r2SCAN+D3(BJ) gives InGaSe3 (Cmc21) a formation energy of -0.7 eV per atom.
PET-MAD-S 1.6 (machine-learned potential) gives the (101) surface of Mg2Rh3In (P4/mmm) (11.9 Å film) a surface energy of 1.9 J m-2.
HSE06 hybrid DFT gives Y2TaNbN4O2 (Pm) a computed E_gap of 3.4 eV.
HSE06 hybrid DFT predicts that Ti4CoCu3(100) surface (I4mm) (4.3 Å thin film) has a work function Φ of 4.0 eV.
GGA-PBEsol gives a Zn atom occupying an Al lattice site (Zn_{Al}) (4-fold site) in CaAl2SiO6 (Cc) (1/8 substitution) a total spin moment per cell of 1 Bohr magnetons and a maximum site-projected spin moment of 0.326 Bohr magnetons.
HSE06+D3 predicts that SiGeS2Se2 (P21) has an avg. distance from Si to its 4 NNs of 2.201 Å and an avg. distance from Ge to its 4 NNs of 2.292 Å.
GGA-PBEsol gives Mg7TiH16 (Fm-3m) (remark: doubtful) a near-EF spin polarization of 16.94 %.
GGA-PBEsol gives Au5Zn2Al2(010) surface (C2/m) (6.5 Å thin film) a work function Φ of 4.7 eV.